First-principles data

intermetallic CuAuSn (I4/mmm), single-crystalline, (100) top surface, in-plane current with I ⟂ [010], specularity parameter p = 0 at all surfaces / r²SCAN + a Boltzmann size-effect model (remark: not checked against measurements; its bulk resistivity comes from a calculation that missed its lab check) / thin-film resistivity at 295 K and 5 nm thickness: 25.9 μΩ cm / thin-film resistivity at 295 K and 10 nm thickness: 21.2 μΩ cm / thin-film resistivity at 295 K and 20 nm thickness: 18.5 μΩ cm
CoSn-type NiIn, monocrystalline with (11-20) top facet, current flow along [0001], zero surface specularity / r²SCAN + a Boltzmann size-effect model (remark: not checked against measurements; its bulk resistivity comes from a calculation that missed its lab check) / thin-film resistivity at 295 K and 5 nm thickness: 7.05 μΩ cm / thin-film resistivity at 295 K and 10 nm thickness: 5.41 μΩ cm / thin-film resistivity at 295 K and 20 nm thickness: 4.46 μΩ cm
Ti2SnC MAX phase, monocrystalline with (10-10) top facet, current flow along [-12-10], zero surface specularity / r²SCAN + a Boltzmann size-effect model (remark: not checked against measurements; its bulk resistivity comes from a calculation that missed its lab check) / thin-film resistivity at 295 K and 5 nm thickness: 20.6 μΩ cm / thin-film resistivity at 295 K and 10 nm thickness: 16.0 μΩ cm / thin-film resistivity at 295 K and 20 nm thickness: 13.5 μΩ cm
hexagonal close-packed Mg, monocrystalline with (10-10) top facet, current flow along [-12-10], zero surface specularity / r²SCAN + a Boltzmann size-effect model / thin-film resistivity at 295 K and 5 nm thickness: 11.8 μΩ cm / thin-film resistivity at 295 K and 10 nm thickness: 8.59 μΩ cm / thin-film resistivity at 295 K and 20 nm thickness: 6.62 μΩ cm
rock-salt TiC, single-crystalline, specularity parameter p = 0, average over crystal orientations / r²SCAN + a Boltzmann size-effect model (remark: not checked against measurements; its bulk resistivity comes from a calculation that missed its lab check) / thin-film resistivity at 295 K and 5 nm thickness: 33.0 μΩ cm / thin-film resistivity at 295 K and 10 nm thickness: 23.0 μΩ cm / thin-film resistivity at 295 K and 20 nm thickness: 17.3 μΩ cm / thin-film resistivity at 295 K and 50 nm thickness: 13.7 μΩ cm
delta-Ni2Al3, monocrystalline with (10-11) top facet, current flow along [-12-10], zero surface specularity / r²SCAN + a Boltzmann size-effect model (remark: not checked against measurements; its bulk resistivity comes from a calculation that missed its lab check) / thin-film resistivity at 295 K and 5 nm thickness: 14.9 μΩ cm / thin-film resistivity at 295 K and 10 nm thickness: 10.1 μΩ cm / thin-film resistivity at 295 K and 20 nm thickness: 7.40 μΩ cm
intermetallic LiRhIn2 (Fm-3m), single-crystalline, specularity parameter p = 0, average over crystal orientations / PBEsol + a Boltzmann size-effect model (remark: not checked against measurements; its bulk resistivity comes from a calculation that missed its lab check) / thin-film resistivity at 295 K and 5 nm thickness: 17.0 μΩ cm / thin-film resistivity at 295 K and 10 nm thickness: 12.7 μΩ cm / thin-film resistivity at 295 K and 20 nm thickness: 10.4 μΩ cm / thin-film resistivity at 295 K and 50 nm thickness: 9.07 μΩ cm
211 MAX phase V2AlC, single-crystalline, (10-10) top surface, in-plane current with I ⟂ [-12-10], specularity parameter p = 0 at all surfaces / r²SCAN + a Boltzmann size-effect model (remark: not checked against measurements; its bulk resistivity comes from a calculation that missed its lab check) / thin-film resistivity at 295 K and 5 nm thickness: 96.6 μΩ cm / thin-film resistivity at 295 K and 10 nm thickness: 78.8 μΩ cm / thin-film resistivity at 295 K and 20 nm thickness: 69.3 μΩ cm
Pd2B (palladium boride) (Pnnm), single-crystalline, (111) top surface, in-plane current with I ⟂ [10-1], specularity parameter p = 0 at all surfaces / r²SCAN + a Boltzmann size-effect model (remark: not checked against measurements; its bulk resistivity comes from a calculation that missed its lab check) / thin-film resistivity at 295 K and 5 nm thickness: 17.4 μΩ cm / thin-film resistivity at 295 K and 10 nm thickness: 13.9 μΩ cm / thin-film resistivity at 295 K and 20 nm thickness: 11.9 μΩ cm
TiAl3-type HfGa3, single-crystalline, (111) top surface, in-plane current with I ⟂ [1-10], specularity parameter p = 0 at all surfaces / r²SCAN + a Boltzmann size-effect model (remark: not checked against measurements; its bulk resistivity comes from a calculation that missed its lab check) / thin-film resistivity at 295 K and 5 nm thickness: 26.9 μΩ cm / thin-film resistivity at 295 K and 10 nm thickness: 19.8 μΩ cm / thin-film resistivity at 295 K and 20 nm thickness: 16.0 μΩ cm
Ni2B (I4/mcm), (111) top surface, current in that plane and perpendicular to [10-1], single crystal with fully diffuse surfaces / r²SCAN + a Boltzmann size-effect model (remark: not checked against measurements; its bulk resistivity comes from a calculation that missed its lab check) / thin-film resistivity at 295 K and 5 nm thickness: 19.7 μΩ cm / thin-film resistivity at 295 K and 10 nm thickness: 14.3 μΩ cm / thin-film resistivity at 295 K and 20 nm thickness: 11.5 μΩ cm
C15 ZrMo2, monocrystalline with (110) top facet, current flow along [1-10], zero surface specularity / r²SCAN + a Boltzmann size-effect model (remark: not checked against measurements; its bulk resistivity comes from a calculation that missed its lab check) / thin-film resistivity at 295 K and 5 nm thickness: 23.1 μΩ cm / thin-film resistivity at 295 K and 10 nm thickness: 18.1 μΩ cm / thin-film resistivity at 295 K and 20 nm thickness: 15.4 μΩ cm
LuRh3B2 (lutetium rhodium boride) (P6/mmm), monocrystalline with (11-20) top facet, current flow along [0001], zero surface specularity / r²SCAN + a Boltzmann size-effect model (remark: not checked against measurements; its bulk resistivity comes from a calculation that missed its lab check) / thin-film resistivity at 295 K and 5 nm thickness: 19.0 μΩ cm / thin-film resistivity at 295 K and 10 nm thickness: 17.4 μΩ cm / thin-film resistivity at 295 K and 20 nm thickness: 16.6 μΩ cm
CaPd2P2 (calcium palladium phosphide) (I4/mmm), monocrystalline with (110) top facet, current flow along [1-11], zero surface specularity / r²SCAN + a Boltzmann size-effect model (remark: not checked against measurements; its bulk resistivity comes from a calculation that missed its lab check) / thin-film resistivity at 295 K and 5 nm thickness: 27.1 μΩ cm / thin-film resistivity at 295 K and 10 nm thickness: 21.8 μΩ cm / thin-film resistivity at 295 K and 20 nm thickness: 19.1 μΩ cm
C49-TiSi2, single-crystalline, specularity parameter p = 0, average over crystal orientations / PBEsol + a Boltzmann size-effect model (remark: not checked against measurements; its bulk resistivity comes from a calculation that missed its lab check) / thin-film resistivity at 295 K and 5 nm thickness: 43.9 μΩ cm / thin-film resistivity at 295 K and 10 nm thickness: 32.1 μΩ cm / thin-film resistivity at 295 K and 20 nm thickness: 25.6 μΩ cm / thin-film resistivity at 295 K and 50 nm thickness: 21.6 μΩ cm
CaCu2Si2 (calcium copper silicide) (I4/mmm), single-crystalline, (101) top surface, in-plane current with I ⟂ [010], specularity parameter p = 0 at all surfaces / r²SCAN + a Boltzmann size-effect model (remark: not checked against measurements; its bulk resistivity comes from a calculation that missed its lab check) / thin-film resistivity at 295 K and 5 nm thickness: 16.2 μΩ cm / thin-film resistivity at 295 K and 10 nm thickness: 11.9 μΩ cm / thin-film resistivity at 295 K and 20 nm thickness: 9.56 μΩ cm
Hf2Si (hafnium silicide) (I4/mcm), monocrystalline with (001) top facet, current flow along [100], zero surface specularity / r²SCAN + a Boltzmann size-effect model (remark: not checked against measurements; its bulk resistivity comes from a calculation that missed its lab check) / thin-film resistivity at 295 K and 5 nm thickness: 58.7 μΩ cm / thin-film resistivity at 295 K and 10 nm thickness: 47.0 μΩ cm / thin-film resistivity at 295 K and 20 nm thickness: 40.5 μΩ cm
AuCu3-type YIn3 (Pm-3m), (001) top surface, current in that plane and perpendicular to [100], single crystal with fully diffuse surfaces / r²SCAN + a Boltzmann size-effect model (remark: not checked against measurements; its bulk resistivity comes from a calculation that missed its lab check) / thin-film resistivity at 295 K and 5 nm thickness: 24.0 μΩ cm / thin-film resistivity at 295 K and 10 nm thickness: 19.0 μΩ cm / thin-film resistivity at 295 K and 20 nm thickness: 16.1 μΩ cm
AlB2-type TaB2 (P6/mmm), single-crystalline, specularity parameter p = 0, average over crystal orientations / PBEsol + a Boltzmann size-effect model (remark: not checked against measurements; its bulk resistivity comes from a calculation that missed its lab check) / thin-film resistivity at 295 K and 5 nm thickness: 14.9 μΩ cm / thin-film resistivity at 295 K and 10 nm thickness: 12.0 μΩ cm / thin-film resistivity at 295 K and 20 nm thickness: 10.6 μΩ cm / thin-film resistivity at 295 K and 50 nm thickness: 9.74 μΩ cm
NiCuSb2 (nickel copper antimonide) (P-3m1), monocrystalline with (11-20) top facet, current flow along [0001], zero surface specularity / r²SCAN + a Boltzmann size-effect model (remark: not checked against measurements; its bulk resistivity comes from a calculation that missed its lab check) / thin-film resistivity at 295 K and 5 nm thickness: 31.4 μΩ cm / thin-film resistivity at 295 K and 10 nm thickness: 22.8 μΩ cm / thin-film resistivity at 295 K and 20 nm thickness: 18.0 μΩ cm
C49 HfSi2, single-crystalline, (100) top surface, in-plane current with I ⟂ [001], specularity parameter p = 0 at all surfaces / r²SCAN + a Boltzmann size-effect model (remark: not checked against measurements; its bulk resistivity comes from a calculation that missed its lab check) / thin-film resistivity at 295 K and 5 nm thickness: 75.6 μΩ cm / thin-film resistivity at 295 K and 10 nm thickness: 56.8 μΩ cm / thin-film resistivity at 295 K and 20 nm thickness: 46.4 μΩ cm
RuSb (ruthenium antimonide) (Pnma), single-crystalline, specularity parameter p = 0, average over crystal orientations / PBEsol + a Boltzmann size-effect model (remark: not checked against measurements; its bulk resistivity comes from a calculation that missed its lab check) / thin-film resistivity at 295 K and 5 nm thickness: 86.5 μΩ cm / thin-film resistivity at 295 K and 10 nm thickness: 79.3 μΩ cm / thin-film resistivity at 295 K and 20 nm thickness: 75.9 μΩ cm / thin-film resistivity at 295 K and 50 nm thickness: 74.0 μΩ cm
LaPd2Si2 (I4/mmm), (001) top surface, current in that plane and perpendicular to [100], single crystal with fully diffuse surfaces / r²SCAN + a Boltzmann size-effect model (remark: not checked against measurements; its bulk resistivity comes from a calculation that missed its lab check) / thin-film resistivity at 295 K and 5 nm thickness: 41.4 μΩ cm / thin-film resistivity at 295 K and 10 nm thickness: 34.0 μΩ cm / thin-film resistivity at 295 K and 20 nm thickness: 29.6 μΩ cm
AlB2 (aluminum boride) (P6/mmm), monocrystalline with (11-20) top facet, current flow along [0001], zero surface specularity / r²SCAN + a Boltzmann size-effect model (remark: not checked against measurements; its bulk resistivity comes from a calculation that missed its lab check) / thin-film resistivity at 295 K and 5 nm thickness: 8.47 μΩ cm / thin-film resistivity at 295 K and 10 nm thickness: 6.46 μΩ cm / thin-film resistivity at 295 K and 20 nm thickness: 5.12 μΩ cm
intermetallic LiPt (P-6m2), single-crystalline, (10-10) top surface, in-plane current with I ⟂ [-12-10], specularity parameter p = 0 at all surfaces / r²SCAN + a Boltzmann size-effect model (remark: not checked against measurements; its bulk resistivity comes from a calculation that missed its lab check) / thin-film resistivity at 295 K and 5 nm thickness: 47.0 μΩ cm / thin-film resistivity at 295 K and 10 nm thickness: 31.0 μΩ cm / thin-film resistivity at 295 K and 20 nm thickness: 21.8 μΩ cm
Cu3Au-type Mg3In, single-crystalline, (111) top surface, in-plane current with I ⟂ [10-1], specularity parameter p = 0 at all surfaces / r²SCAN + a Boltzmann size-effect model (remark: not checked against measurements; its bulk resistivity comes from a calculation that missed its lab check) / thin-film resistivity at 295 K and 5 nm thickness: 14.1 μΩ cm / thin-film resistivity at 295 K and 10 nm thickness: 10.4 μΩ cm / thin-film resistivity at 295 K and 20 nm thickness: 8.33 μΩ cm
D022 Al3Hf, D0_22 structure, (110) single crystal, in-plane transport perpendicular to [1-11], fully diffuse surface scattering (p = 0) / r²SCAN + a Boltzmann size-effect model (remark: not checked against measurements; its bulk resistivity comes from a calculation that missed its lab check) / thin-film resistivity at 295 K and 5 nm thickness: 17.0 μΩ cm / thin-film resistivity at 295 K and 10 nm thickness: 13.4 μΩ cm / thin-film resistivity at 295 K and 20 nm thickness: 11.4 μΩ cm
L21 Rh2CuSn, single-crystalline, specularity parameter p = 0, average over crystal orientations / RPBE + a Boltzmann size-effect model (remark: not checked against measurements; its bulk resistivity comes from a calculation that missed its lab check) / thin-film resistivity at 295 K and 5 nm thickness: 18.5 μΩ cm / thin-film resistivity at 295 K and 10 nm thickness: 12.6 μΩ cm / thin-film resistivity at 295 K and 20 nm thickness: 9.16 μΩ cm / thin-film resistivity at 295 K and 50 nm thickness: 6.90 μΩ cm
intermetallic MoPt2 (Immm), single-crystalline, specularity parameter p = 0, average over crystal orientations / PBEsol + a Boltzmann size-effect model (remark: not checked against measurements; its bulk resistivity comes from a calculation that missed its lab check; the lattice has imaginary phonons at 295 K in one or more functionals) / thin-film resistivity at 295 K and 5 nm thickness: 28.0 μΩ cm / thin-film resistivity at 295 K and 10 nm thickness: 22.5 μΩ cm / thin-film resistivity at 295 K and 20 nm thickness: 19.6 μΩ cm / thin-film resistivity at 295 K and 50 nm thickness: 18.0 μΩ cm
SrNi3Ge2 (strontium nickel germanide) (P63/mmc), monocrystalline with (0001) top facet, current flow along [11-20], zero surface specularity / r²SCAN + a Boltzmann size-effect model (remark: not checked against measurements; its bulk resistivity comes from a calculation that missed its lab check) / thin-film resistivity at 295 K and 5 nm thickness: 10.4 μΩ cm / thin-film resistivity at 295 K and 10 nm thickness: 9.41 μΩ cm / thin-film resistivity at 295 K and 20 nm thickness: 8.93 μΩ cm
C15 Al2Sc (Fd-3m), averaged over orientations, single crystal with fully diffuse surfaces / RPBE + a Boltzmann size-effect model (remark: not checked against measurements; its bulk resistivity comes from a calculation that missed its lab check) / thin-film resistivity at 295 K and 5 nm thickness: 32.9 μΩ cm / thin-film resistivity at 295 K and 10 nm thickness: 25.9 μΩ cm / thin-film resistivity at 295 K and 20 nm thickness: 22.3 μΩ cm / thin-film resistivity at 295 K and 50 nm thickness: 20.2 μΩ cm
Re3N (P-6m2), (10-10) top surface, current along [-12-10], single crystal with fully diffuse surfaces / r²SCAN + a Boltzmann size-effect model (remark: not checked against measurements; its bulk resistivity comes from a calculation that missed its lab check) / thin-film resistivity at 295 K and 5 nm thickness: 26.7 μΩ cm / thin-film resistivity at 295 K and 10 nm thickness: 21.8 μΩ cm / thin-film resistivity at 295 K and 20 nm thickness: 19.2 μΩ cm